First-principles data

Crystal & Space group & System & Method & Remark & Density of states within about 0.4 eV of the Fermi energy [states/eV per atom] \\
\hline
2H-NbS$_2$ & - & $\mathrm{Ce_{Nb}}$ defect, doped with 5.56% cerium & rev-vdW-DF2 & doubtful: a reported test of magnetic order or of stability may not show what is said of it & 0.706 \\
cubic perovskite MoBaO$_3$ & Pm$\bar{3}$m & $\mathrm{Si_{Mo}}$ defect, 1 of 8 replaced & HSE06 & - & 0.286 \\
Pd$_3$Sc$_3$Mg$_2$ & P6$_3$/mcm & neutral $\mathrm{Pd_{Mg}}$ defect, supercell of 32 atoms & r²SCAN+SOC & - & 0.716 \\
SnPdPt$_6$ & P4/mmm & $\mathrm{Si_{Sn}}$ defect, 1 of 4 replaced & r²SCAN & - & 0.924 \\